DFT results

crystal; space group; system; method; DOS within ~0.2 eV of E_F [states/eV per atom]; E_strained − E_unstrained [meV atom⁻¹]; uniaxial stress (tension positive) [GPa]
Ga5RhU; #123; +2.4% uniaxial deformation along [100], cell otherwise fixed; HSE; 0.416; 5.168; 4.471